Calculated properties

PBEsol, fully quasi-harmonic gives cubic CaScReH$_6$ (F-43m, #216) a fully quasi-harmonic average linear thermal expansivity at 300 K using the PBEsol functional of 26.5 10⁻⁶/K.

GGA-PBEsol predicts that tetragonal Mg$_5$Ni$_2$Ge (I4/mcm, #140) has a fully quasi-harmonic average linear thermal expansivity at 300 K using the PBEsol functional of 16.3 10⁻⁶/K, a fraction of the positive thermal expansion canceled by negative-Grüneisen modes at 300 K (PBEsol) of 0.0 % and a mismatch in average coefficient of linear thermal expansion (CLTE) at 300 K against a reference of 21 × 10⁻⁶/K (PBEsol) of 5.6 10⁻⁶/K.

GGA-PBEsol gives orthorhombic BaIrIn$_4$ (Pmma, #51) a fully quasi-harmonic average linear thermal expansivity at 300 K using the PBEsol functional of 17.1 10⁻⁶/K and a fraction of the positive thermal expansion canceled by negative-Grüneisen modes at 300 K (PBEsol) of 1 %.

GGA-PBEsol predicts that cubic Rh$_2$As (Fm-3m, #225) has a fully quasi-harmonic average linear thermal expansivity at 300 K using the PBEsol functional of 8.2 10⁻⁶/K and a fraction of the positive thermal expansion canceled by negative-Grüneisen modes at 300 K (PBEsol) of 0.0 %.